Simulation summary

[DFT (PBEsol)] As atom migration along the coincidence-matched Rh(111)/TiN(111) heterointerface with Ti-terminated TiN, coincidence-site match of 16:13 surface cells, θ = 13.9°, TiN strain -0.4%, -0.4% (remark: the same calculation in r2SCAN missed its lab check; an idealized interface): relative stability of substitutional As (energy above the lowest-energy As state there) = 0.00 eV, energy of the As_Rh–V_Rh pair relative to the most stable As state there = 1.15 eV